Simulation summary

Calculations on a neutral Mn vacancy in H2MnSeO5 (C2/c) (36-atom cell) with DD-RSH-CAM (remark: not the ground state) yield a theoretical energy of the lowest unoccupied state relative to the highest occupied state of 4.659 eV, a net spin magnetic moment per cell of 13 μB and a largest on-site spin moment of 4.502 μB.
With HSE06, we obtain for Au substituting for In in TlSe-type InGaTe2 (I4/mcm) (12.5% Au) a theoretical energy of the lowest unoccupied state relative to the highest occupied state of 0.143 eV.
With DD-RSH-CAM, we obtain for P substituting for O (site 2 of 3) in CsLi2H3O3 (P21/m) (16.7% P) a theoretical energy of the lowest unoccupied state relative to the highest occupied state of 3.481 eV, a net spin magnetic moment per cell of 1 μB and a largest on-site spin moment of 0.115 μB.
Calculations on S substituting for Se (6-fold site) in tetraarsenic triselenide (R-3m) (1 in 21) with r2SCAN+D3(BJ) yield a theoretical energy of the lowest unoccupied state relative to the highest occupied state of 0.000 eV.
With mBEEF, we obtain for Ta substituting for Ti in spinel titanium(IV) sulfide (1 in 16) a theoretical energy of the lowest unoccupied state relative to the highest occupied state of 0.000 eV.
Calculations on a neutral Se-on-P antisite defect in AlPSe3 (C2/m) (30-atom cell) with HSE06+D3(BJ) yield a theoretical energy of the lowest unoccupied state relative to the highest occupied state of 0.757 eV, a net spin magnetic moment per cell of 1 μB and a largest on-site spin moment of 0.247 μB.
With rev-vdW-DF2, we obtain for Bi substituting for Te (site 4 of 4) in Ga8Te4SeS3 (Pm) (1 in 8) a theoretical energy of the lowest unoccupied state relative to the highest occupied state of 0.000 eV.
With HSE06, we obtain for a neutral Tl vacancy (10-fold site) in KTl (Cmce) (24-atom cell) a theoretical energy of the lowest unoccupied state relative to the highest occupied state of 0.000 eV.